Mg2PbSiAs4 (I-4) by SevenNet-l3i5 (machine-learned potential) → frequency of the lowest Γ-point optical mode (negative values denote imaginary frequencies) 54.38 1/cm
zinc silicon nitride (R3̄m) by PET-OMAD-S+D3(BJ) (machine-learned potential) → frequency of the lowest Γ-point optical mode (negative values denote imaginary frequencies) 105.5 1/cm
B₂PAs (P4̄m2), under 16 GPa pressure by LDA → frequency of the lowest Γ-point optical mode (negative values denote imaginary frequencies) 245.6 1/cm
BaSb₂B₂O₇ (R32) by PBEsol → frequency of the lowest Γ-point optical mode (negative values denote imaginary frequencies) 63.12 1/cm, mean high-frequency relative permittivity 4.349, mean long-wavelength refractive index 2.085, Δn (n_e − n_o) -0.294
IrCu₇ (P4/mmm) by PBEsol → frequency of the lowest Γ-point optical mode (negative values denote imaginary frequencies) 109.7 1/cm, ρ_ph(300 K) in the ab plane 6.801 μΩ-cm, ρ_ph(300 K) along c 6.786 μΩ-cm, electron-phonon coupling parameter 0.159, 300 K electron mean free path 17.07 nm
AgIn₂SbTe₂ (I4̄m2) by PET-OMAD-S (machine-learned potential) → frequency of the lowest Γ-point optical mode (negative values denote imaginary frequencies) 34.73 1/cm
BeCu₂ (I4/mmm) by PBEsol → frequency of the lowest Γ-point optical mode (negative values denote imaginary frequencies) 188.5 1/cm, ρ_ph(300 K) in the ab plane 3.762 μΩ-cm, ρ_ph(300 K) along c 5.203 μΩ-cm, electron-phonon coupling parameter 0.260, 300 K electron mean free path 18.11 nm
Y₂Ir₂Cu (Immm), uniaxial strain ∥ [010]: -3% by r2SCAN → frequency of the lowest Γ-point optical mode (negative values denote imaginary frequencies) 85.79 1/cm
Ba₂PCl (R3̄m) by AM05 → frequency of the lowest Γ-point optical mode (negative values denote imaginary frequencies) 71.54 1/cm
W₂V₃ (Fmmm) by MACE-MPA-0 (machine-learned potential) → frequency of the lowest Γ-point optical mode (negative values denote imaginary frequencies) 94.15 1/cm
YTi₂Ru₃ (P4/mmm) by PBEsol → frequency of the lowest Γ-point optical mode (negative values denote imaginary frequencies) 88.92 1/cm
KSrHf₂O₆ (P4/mmm) by HSE06 → frequency of the lowest Γ-point optical mode (negative values denote imaginary frequencies) 41.84 1/cm
Ta₃Cr (P4/mmm), +2% biaxial (100) strain at constant perpendicular cell length by HSE06 → frequency of the lowest Γ-point optical mode (negative values denote imaginary frequencies) 68.81 1/cm
MnIr2 (Cmmm), +3.6% uniaxial strain along [010] by SevenNet-l3i5 (machine-learned potential) → frequency of the lowest Γ-point optical mode (negative values denote imaginary frequencies) 70.46 1/cm
In3GaAs3Bi (R3m) by PBEsol (remark: metallic, and in good metals electrons carry most of the heat; the lattice part leaves out scattering by electrons, so may be too high) → frequency of the lowest Γ-point optical mode (negative values denote imaginary frequencies) 27.68 1/cm, orientation-averaged phonon thermal conductivity at 300 K 8.930 W m-1 K-1, c-axis κ_lat at 300 K 6.801 W m-1 K-1, average κ_L at 300 K (isotopically pure) 8.948 W m-1 K-1
stannite CuMn₂InSe₄, -0.75% (001) biaxial strain by PBEsol → frequency of the lowest Γ-point optical mode (negative values denote imaginary frequencies) 53.81 1/cm